| formula | case | method | remark | result |
|---|---|---|---|---|
| clean Ru(0001) | reaction HfCp(NMe2)3 → C11H22HfN3* + H* (by C-H scission; HfCp(NMe2)3 = (cyclopentadienyl)tris(dimethylamido)hafnium) at a full inhibitor layer of C6H6 (bound by C6H6 → C6H6*; 2.5 per nm²), less one molecule per cell,, supercell area of 1.57 nm² | optB88-vdW//r²SCAN+rVV10 | not checked against measurements; an unconfirmed saddle; the inhibitors move aside, over an unknown barrier | transition-state energy (relative to the separated reactants) -0.66 eV; activation barrier (from the adsorbed state) 0.76 eV; shift of the transition-state energy by the inhibitor (inhibited less uninhibited surface, each at its best site) 1.51 eV |
| a-Si3N4 with an areal density of 4.3 per nm² for NH2 and 4.3 per nm² for NH | reaction N-H* + Ru(EtCp)2 → N-Ru(EtCp)* + EtCpH (Ru(EtCp)2 = bis(ethylcyclopentadienyl)ruthenium) at a full inhibitor layer of butanoic acid (bound by nPrCOOH + NH2* → C4H7O2* + NH3; 4.3 per nm²), supercell area of 1.16 nm² | ωB97M-V//r²SCAN+rVV10 | not checked against measurements; from a constrained structure, not a true saddle; its edge-sharing tetrahedra may be unusually reactive; one patch of a glass that a learned potential made; the slab has a lower form | transition-state energy (relative to the separated reactants) 5.57 eV; activation barrier (from the adsorbed state) 6.55 eV; shift of the transition-state energy by the inhibitor (inhibited less uninhibited surface, each at its best site) 3.58 eV |
| OH-terminated amorphous SiO2 (4.1 OH nm⁻²) | reaction Mo(CO)6 → Mo(CO)5* + CO at a full inhibitor layer of bis(dimethylamino)dimethylsilane (bound by SiMe2(NMe2)2 + H* → SiC4H12N* + C2H7N; 2.1 per nm²), supercell area of 1.45 nm² | r²SCAN+rVV10 | not checked against measurements; one patch of a glass that a learned potential made; the slab has a lower form | transition-state energy (relative to the separated reactants) 0.97 eV; activation barrier (from the adsorbed state) 1.52 eV; shift of the transition-state energy by the inhibitor (inhibited less uninhibited surface, each at its best site) 0.60 eV; reaction energy (from the separated reactants to the adsorbed products) 0.75 eV; reaction energy (from the separated reactants to the separated products) 0.92 eV |
| clean Cu(111) | reaction [CH3S]* + HfCp(NMe2)3 → NMe2* + [CH3S]Hf(C5H5)(NMe2)2 (HfCp(NMe2)3 = (cyclopentadienyl)tris(dimethylamido)hafnium) at a full inhibitor layer of methanethiol (bound by MeSH → CH3S* + ½ H2; 6.1 per nm²), less one molecule per cell,, supercell area of 1.48 nm² | optB88-vdW//r²SCAN+rVV10 | not checked against measurements | transition-state energy (relative to the separated reactants) 0.66 eV; activation barrier (from the adsorbed state) 1.73 eV; reaction energy (from the separated reactants to the adsorbed products) 0.22 eV; reaction energy (from the separated reactants to the separated products) 1.19 eV |
| OH-terminated amorphous Al2O3 (7.2 OH nm⁻²) | reaction CoCp(CO)2 → Co(CO)2* + C5H5* (CoCp(CO)2 = dicarbonyl(cyclopentadienyl)cobalt), supercell area of 1.11 nm² | optB88-vdW//r²SCAN+rVV10 | r2SCAN+rVV10 missed its lab check on barriers; a higher saddle may lie on the way; one patch of a glass that a learned potential made; other bonds change too; the saddle covers only part of the step; the slab has a lower form | transition-state energy (relative to the separated reactants) 1.28 eV |
| a-SiOCN containing 11 at.% H (Si40O40N18C10H14 cell) | reaction Si-O + HF → Si-F + H-O of one molecule with one Si-O bond, avg. over 3 typical bond sites | r²SCAN on r²SCAN+rVV10 geometries | barely checked against measurements; the glass is a bond-switching model; probably about 0.2 eV too low, to judge by coupled cluster on molecules; at some sites the attacked bond doesn't fully break; at some sites a higher saddle may lie on the way | transition-state energy (relative to the free gas and the empty glass) 1.29 eV; activation barrier (from the molecule's lowest state beside the bond) 1.75 eV |
| amorphous fluorinated silicon oxide (SiOF) with 7 at.% fluorine (simulation cell Si36F8O68) | reaction Si-O + NH3 → Si-NH2 + H-O of one molecule with one Si-O bond, avg. over 3 typical bond sites | r²SCAN on r²SCAN+rVV10 geometries | barely checked against measurements; the glass is a bond-switching model; probably about 0.2 eV too low, to judge by coupled cluster on molecules | transition-state energy (relative to the free gas and the empty glass) 1.71 eV |
| a-MoO3 with 4.1 OH/nm² (Mo native oxide model) | reaction MoCl5 → MoCl4* + Cl* at a full inhibitor layer of aniline (bound by aniline + OH* → C6H6N* + H2O; 2.7 per nm²), less one molecule per cell,, supercell area of 1.46 nm² | optB88-vdW//r²SCAN+rVV10 | not checked against measurements; a structure isn't fully relaxed; from a constrained structure, not a true saddle; one patch of a glass that a learned potential made | transition-state energy (relative to the separated reactants) -0.81 eV; activation barrier (from the adsorbed state) 1.09 eV; shift of the transition-state energy by the inhibitor (inhibited less uninhibited surface, each at its best site) 0.07 eV |
| clean Co(0001) | reaction Ru(tmm)(CO)3 → Ru(tmm)(CO)2* + CO* (Ru(tmm)(CO)3 = tricarbonyl(trimethylenemethane)ruthenium), supercell area of 0.84 nm² | r²SCAN+rVV10 | this method missed its lab check on barriers | transition-state energy (relative to the separated reactants) -2.68 eV |
| hydroxylated monoclinic ZrO2(-111), with 4.5 bridging OH per nm² | reaction EtOH → OEt* + H* (by O-H scission; EtOH = ethanol), 1.33 nm² cell | r²SCAN+rVV10 | this method missed its lab check on barriers; a lower path may exist | transition-state energy (relative to the separated reactants) -0.85 eV |
| clean W(110) | reaction MoF6 → MoF5* + F* at a full inhibitor layer of acetylacetone (enol) (bound by Hacac → C5H7O2* + ½ H2; 2.7 per nm²), less one molecule per cell,, supercell area of 1.48 nm² | rev-vdW-DF2//r²SCAN+rVV10 | not checked against measurements; from a constrained structure, not a true saddle | transition-state energy (relative to the separated reactants) -3.63 eV; shift of the transition-state energy by the inhibitor (inhibited less uninhibited surface, each at its best site) -1.02 eV |
| OH-terminated amorphous TiO2 (4.1 OH nm⁻²) | reaction O-[C3H9Si]* + Ti(NMe2)4 → O-Ti(NMe2)3* + [C3H9Si]NMe2 (Ti(NMe2)4 = tetrakis(dimethylamido)titanium) at a full inhibitor layer of (dimethylamino)trimethylsilane (bound by SiMe3(NMe2) + H* → SiC3H9* + C2H7N; 3.4 per nm²), supercell area of 1.46 nm² | HSE06-D3(BJ)//r²SCAN+rVV10 | not checked against measurements; an unconfirmed saddle; one patch of a glass that a learned potential made | transition-state energy (relative to the separated reactants) 1.62 eV; activation barrier (from the adsorbed state) 2.33 eV |
| OH-terminated amorphous Ta2O5 (4.7 OH nm⁻²) | reaction O-H* + MoO2Cl2 → O-MoOCl2(OH)* at a full inhibitor layer of butylphosphonic acid (bound by BuPO3H2 + OH* → PC4H10O3* + H2O; 4.7 per nm²), less one molecule per cell,, supercell area of 1.27 nm² | ωB97M-V//r²SCAN+rVV10 | not checked against measurements; a surface atom is drawn up, over an unknown barrier; an unconfirmed saddle; one patch of a glass that a learned potential made; the reference layer relaxed to a lower form; the slab has a lower form | transition-state energy (relative to the separated reactants) 1.27 eV; activation barrier (from the adsorbed state) 2.57 eV; shift of the transition-state energy by the inhibitor (inhibited less uninhibited surface, each at its best site) 2.63 eV |
| amorphous HfO2 with 6.7 OH per nm² | reaction O-H* + Ru(EtCp)2 → O-Ru(EtCp)* + EtCpH (Ru(EtCp)2 = bis(ethylcyclopentadienyl)ruthenium) at a full inhibitor layer of ethanol (bound by EtOH + OH* → C2H5O* + H2O; 5.9 per nm²), 1.19 nm² cell | ωB97M-V//r²SCAN+rVV10 | not checked against measurements; from a constrained structure, not a true saddle; one patch of a glass that a learned potential made | transition-state energy (relative to the separated reactants) 6.13 eV; activation barrier (from the adsorbed state) 7.05 eV; shift of the transition-state energy by the inhibitor (inhibited less uninhibited surface, each at its best site) 5.22 eV |
| TiN (100), bare | reaction Ru(EtCp)(dmpd) → Ru(EtCp)* + dmpd* (Ru(EtCp)(dmpd) = (2,4-dimethylpentadienyl)(ethylcyclopentadienyl)ruthenium) at a full inhibitor layer of butanal (bound by butanal → C4H7O* + ½ H2; 5.6 per nm²), less one molecule per cell,, supercell area of 1.78 nm² | rev-vdW-DF2//r²SCAN+rVV10 | not checked against measurements; from a constrained structure, not a true saddle | transition-state energy (relative to the separated reactants) 5.32 eV; activation barrier (from the adsorbed state) 5.90 eV; shift of the transition-state energy by the inhibitor (inhibited less uninhibited surface, each at its best site) 4.95 eV |
| amorphous hydrogenated silicon nitride (SiN:H) with 20 atomic percent hydrogen (simulation cell Si44N62H26) | reaction Si-H + HBr → Si-Br + H2 of one molecule with one Si-H bond, attack at Si with bonds of 1.48 Å to H and 1.74, 1.75 and 1.78 Å to N, leaving H attached to 1 Si, at one 1.48 Å bond selected for a low-energy TS | r²SCAN on r²SCAN+rVV10 geometries | barely checked against measurements; the glass is a bond-switching model; probably about 0.2 eV too low, to judge by coupled cluster on molecules | transition-state energy (relative to the free gas and the empty glass) 1.13 eV; activation barrier (from the molecule's lowest state beside the bond) 1.52 eV |
| PSG with a 1:8 P:Si atomic ratio (modeled as Si32P4O74) | reaction Si-O + HBr → Si-Br + H-O of one molecule with one Si-O bond, at a typical Si–O–Si linkage of 162°, breaking bond 1.61 Å, target Si bonded to 4 O, leaving O to 2 Si | r²SCAN on r²SCAN+rVV10 geometries | barely checked against measurements; the glass is a bond-switching model; probably about 0.2 eV too low, to judge by coupled cluster on molecules; the attacked bond doesn't fully break | transition-state energy (relative to the free gas and the empty glass) 2.08 eV; activation barrier (from the molecule's lowest state beside the bond) 2.14 eV |
| bare Mo(110) | reaction Mo-[C5H13O2Si]* + MoO2Cl2 → Mo-MoOCl2(O[C5H13O2Si])* at a full inhibitor layer of trimethoxy(propyl)silane (bound by Si(nPr)(OMe)3 → SiC5H13O2* + CH2O* + ½ H2; 2.0 per nm²), 1.54 nm² cell | rev-vdW-DF2//r²SCAN+rVV10 | not checked against measurements; the top may be a constrained point on the way into the layer | transition-state energy (relative to the separated reactants) -0.49 eV |